When a (010)-oriented surface of C6H6CuN5 in Pmmn, #59 (terminated by 2 H (out of NH2), with C, H, C, N (out of NH2), CuC2N3, NH2, C, C, H, H, C, C and NH2 beneath, from the bulk band edges) is calculated with r2SCAN+rVV10, the ionization potential (IP) is 3.39 eV.
We ran r²SCAN on a (100)-oriented surface of zircon-type ScAsO4 in I41/amd, #141 (O-terminated, with ScAsO2 beneath, from the bulk band edges) and found that its ionization potential (IP) is 8.39 eV.
We ran HSE on a (110)-oriented surface of Ag3CuIn4Te8 in P-4, #81 (Te-terminated, with Ag2In2Te2 beneath, from the bulk band edges) and found that its ionization potential (IP) is 5.38 eV.
When a (01-12)-oriented surface of Ba2LaSbO6 in R-3, #148 (O-terminated, with 2 Ba beneath, from the bulk band edges) is calculated with r²SCAN, the ionization potential (IP) is 4.27 eV.